## 2-atom Ni cluster on α-cristobalite SiO2(101) at 4.9 F nm⁻², unreacted with the surface
HSE06+D3(BJ)//r²SCAN+rVV10 results
remark: the same calculation in r2SCAN+rVV10 missed its lab check; rests on an intact structure that is metastable against reacting with the surface; the flat form isn't level
energy of the heaped or upright form less the flat-lying form: 0.25 eV

## isolated neutral P–S diatomic system, lowest electronic state found, relative to the separate atoms
scalar-relativistic ωB97M-V results
remark: not checked against measurements
potential energy of interaction with the atoms 0.9 Å apart: 100.4 eV
potential energy of interaction with the atoms 1 Å apart: 66.44 eV
potential energy of interaction with the atoms 1.1 Å apart: 41.74 eV
potential energy of interaction with the atoms 1.2 Å apart: 24.32 eV
potential energy of interaction with the atoms 1.3 Å apart: 12.63 eV
potential energy of interaction with the atoms 1.4 Å apart: 5.089 eV

## amorphous GaZnO_x (Ga/Zn = 2/1), Zn atom (bonded to 5 O; 3.19 Å from the defect) at an O vacancy (charge 0; the missing O was bonded to 3 Ga; nearest metals Ga at 1.4 Å, Ga at 1.6 Å, Ga at 2.3 Å, Zn at 3.2 Å and Ga at 3.3 Å)
r²SCAN results
remark: such values missed their lab check; a learned potential made the glass
⁶⁷Zn NMR quadrupolar coupling parameter C_Q: -21.4 MHz
electric-field-gradient (EFG) asymmetry η: 0.32

## polar Pca2₁ Hf0.5Zr0.5O2 containing Sc on 6.25% of cation sites together with compensating O-site vacancies on 1.56% of O sites, (111) film at 0% biaxial strain, one quasi-random Hf15Zr15Sc2O63 cell, uniform polarization reversal through the tetragonal structure
HSE06 on r²SCAN+rVV10 geometries results
calculated bandgap energy (at the transition state): 5.5 eV

## low-density a-InGaZnO4 (ρ = 5.53 g/cm³), O atom (neighbours Ga at 1.80 Å (which has 3 O), Zn at 2.20 Å (5 O), In at 2.22 Å (5 O), In at 2.40 Å (6 O); 2.51 Å from the defect) at an O vacancy (charge +2; the missing O was bonded to 2 In, 1 Ga and 1 Zn; nearest metals Ga at 2.2 Å, In at 2.3 Å, In at 2.6 Å, Zn at 3.7 Å and Zn at 3.7 Å)
r²SCAN ΔSCF results
remark: not checked against measurements; a learned potential made the glass; includes a lasting rearrangement of the glass; without the cell's charged background, about 0.2 eV higher per unit of positive charge
EB(O 1s) − ⟨EB(O 1s, defect-free film)⟩: 0.62 eV

## amorphous oxide with a metal composition of In:Ga:Zn = 5:1:3, O atom (bonded to 2 In and 2 Zn; 3.55 Å from the defect) at interstitial H (charge -1; as H on metal; nearest metals Zn at 1.7 Å, Zn at 1.8 Å, Zn at 1.9 Å, In at 3.3 Å and In at 3.3 Å)
r²SCAN results
remark: not checked against measurements; a learned potential made the glass; usually not the lowest form at this charge; without the cell's charged background, about 0.2 eV higher per unit of positive charge; with the core hole its sign may differ
O 1s binding energy shift in the initial-state approximation, relative to the O mean in the pristine film: -0.26 eV
initial-state chemical shift of the O 1s XPS binding energy from the same atom's defect-free value: -0.10 eV

## Ni-doped Σ19 (116)[1-10] symmetric tilt grain boundary in bcc Mo, one solute atom per 0.61 nm²
GGA-PBEsol results
remark: only its sign in r2SCAN was checked against measurements
Rice-Wang change in work of separation per solute atom, solute at its most stable site on either fracture surface (negative if embrittling): 0.06 eV

## gas-phase dissociation B(SMe)3 → B(SMe)2 + SMe
B2GP-PLYP-D3(BJ)//ωB97X-D3(BJ) results
remark: not checked against measurements
0 K bond dissociation energy: 4.19 eV

## wurtzite GaN, interstitial F, charge +1, atom: F with 1 N at 1.52 Å and 1 Ga at 1.92 Å, part of the defect
r²SCAN ΔSCF results
remark: such values missed their lab check, which had only other elements
F 1s BE shift referenced to the fluorine-on-nitrogen defect with charge +2: -0.23 eV
F 1s initial-state CLS vs. F_N (q = +2): 0.04 eV
final-state screening term in ΔEB(F 1s) relative to F_N(q = +2): -0.27 eV

## wurtzite Al0.67Sc0.33N(0001) film sandwiched between Rh-terminated RhAl(001) electrodes under short-circuit conditions, 8 cation planes thick, ordered alloy with zigzag chains of the rarer cation, CsCl-type RhAl strained to fit the film, abrupt single-domain model
RPBE on r²SCAN+rVV10 geometries results
remark: not checked against measurements; the electrode is strained by up to 5.3%
Ez in the film (+z along the out-of-plane polarization): -5.0 MV/cm

## reaction Ru(acac)* → Ru* + acac* on Ru(0001), acac: acetylacetonate
rev-vdW-DF2 results
remark: this method missed its lab check
activation energy (Ea) relative to the adsorbed reactant state: 0.58 eV

## wurtzite AlN (P63mc), Ge on Al's site, charge 0, spin 1/2, about Cs symmetry, nucleus: Al with 4 N at 1.89 to 1.91 Å, 2.94 Å from the atom with the most spin, mean of 2 alike
PBEsol on HSE06 geometries results
remark: this charge is never the stable one
²⁷Al nuclear quadrupole coupling constant (NQCC): -1.76 MHz
integrated spin magnetization in the atom's Voronoi volume: 0.021 electrons

## zinc-blende Si0.5Ge0.5 (#216), P atom occupying a Si lattice site complexed with a P atom occupying a Ge lattice site, an ordered alloy, in its lowest form at each charge
r²SCAN results
remark: not checked against measurements
transition level ε(+/0) measured from the VBM: 0.32 eV
pressure coefficient of ε(+1/0) − EV: 7 meV/GPa
rate of change with pressure of EC − ET for the (+1/0) level: -25 meV/GPa

## gas-phase reaction Sb(NMe2)3 → SbH(NMe2)2 + MeN=CH2
transition-state theory on CCSD(T)//PBE0-D3(BJ) results
remark: not checked against measurements
log10 of the high-pressure-limit rate constant in s⁻¹ at 200 °C: -13.0
log10 of the high-pressure-limit rate constant in s⁻¹ at 300 °C: -8.3
log10 of the high-pressure-limit rate constant in s⁻¹ at 400 °C: -5.1

## product complex of the gas-phase reaction RuCp2 + Si(NH2)4 → Ru(NHSi(NH2)3)Cp + CpH, singlet; second reactant: a molecular model of an amino group; surface modeled: silicon nitride
r²SCAN-D4//ωB97X-D3(BJ) results
remark: not checked against measurements
enthalpy relative to the separated reactants at 298 K: 136.6 kJ mol⁻¹

## O at an interstitial site in amorphous In-Ga oxide (In:Ga = 1:5 at. ratio), at a site where it rests at charge 0 as a peroxide ion, with O bonded to Ga at 1.95 Å, Ga at 1.98 Å, and O bonded to Ga at 1.92 Å, In at 2.58 Å, Fermi level at the conduction band minimum, against ½O2
r²SCAN results
remark: a learned potential made the glass; not checked against measurements, and a related check on crystals missed; one site in one model
formation energy in charge state 0: 1.07 eV
formation energy in charge state -2: -1.67 eV

## gas-phase reaction MoO2HI → MoO2 + HI
transition-state theory on ωB97M(2)//PBE0-D3(BJ) results
remark: not checked against measurements; the saddle lies below the separated products; the products need a change of spin
log10 of the high-pressure-limit rate constant in s⁻¹ at 200 °C: -18.0
log10 of the high-pressure-limit rate constant in s⁻¹ at 300 °C: -11.9
log10 of the high-pressure-limit rate constant in s⁻¹ at 400 °C: -7.6

## solid In(dmap)2(Me), molecular crystal, space group P-1, 2 formula units per primitive cell, hypothetical packing copied from the Ga analogue
rev-vdW-DF2 results
remark: this method missed its lab check on differences between like compounds; this functional's sublimation energies depend on the pseudopotentials
static-lattice sublimation energy: 107.9 kJ mol⁻¹
Δ_subH at 298 K (approximated by static Δ_subE − 2RT): 102.9 kJ mol⁻¹
intermolecular cohesive energy (molecules fixed in their crystal conformation): 111.2 kJ mol⁻¹
negative of the intramolecular strain energy in the crystal: -3.3 kJ mol⁻¹

## amorphous In-Ga oxide (In:Ga = 3:1), O atom (bonded to 1 In and 2 Ga; 2.84 Å from the defect) at an O vacancy holding one H (charge +1; as H on metal; the missing O was bonded to 3 In and 1 Ga; nearest metals Ga at 1.7 Å, In at 2.2 Å, In at 2.5 Å, Ga at 3.3 Å and In at 3.4 Å)
HSE06 on r²SCAN geometries results
remark: such values missed their lab check; a learned potential made the glass
¹⁷O quadrupolar coupling constant C_Q: 5.58 MHz

## 4H-SiC (#186), Cr atom occupying a Si lattice site, 4H polytype, charge -2, spin 2, on the quasi-cubic site of Si, about C3v symmetry, nucleus: Si with 4 C at 1.83 to 1.91 Å, 3.07 Å from the atom with the most spin, mean of 3 alike
HSE results
remark: the isotropic part lacks core polarization
²⁹Si A-tensor principal component of least magnitude: -5.02 MHz
intermediate-magnitude principal value of the ²⁹Si hyperfine tensor: -5.10 MHz
largest-magnitude principal value of the ²⁹Si hyperfine tensor: -7.14 MHz

## rutile TiO2 supercell (8 formula units) containing 1 oxygen vacancy and 1 Zn substituting for Ti, lowest arrangement found, stress-free, space group Cm
GGA-PBEsol results
remark: not checked against measurements
lowest Γ-point optical phonon frequency (23-atom cell, no LO-TO splitting): 62 cm-1
frequency of the hardest optical Γ mode in the 23-atom cell with no LO-TO correction: 842 cm-1

## beta-Si3N4, Si self-interstitial, charge +1, spin 1/2, about S6 symmetry, nucleus: N with 3 Si at 1.75 to 1.77 Å, 2.52 Å from the atom with the most spin, mean of 6 alike
DD-PBE0 on HSE06 geometries results
isotropic hyperfine parameter A_iso of ¹⁴N: 2.67 MHz
¹⁴N anisotropic hyperfine constant b (A∥ = a + 2b): 0.99 MHz
CQ(¹⁴N): -1.81 MHz
integrated spin magnetization in the atom's Voronoi volume: 0.022 electrons

## SiO2-covered Si(001) (model #3), Si atom (bonded to 1 O at 1.64 Å and 3 Si at 2.32 to 2.34 Å; 2.4 Å into the Si from the interface) in a stack
HSE results
remark: one small model of the interface
silicon partial atomic charge (IAO scheme, ground state): 0.47 e

## Te(iPr)2 adsorbed on hydroxylated α-Al2O3(0001), with 15.3 bridging OH per nm², coverage 0.73 per nm², intact
r²SCAN+rVV10 results
remark: not checked against measurements
Ead (negative values indicate attraction to the surface): -0.76 eV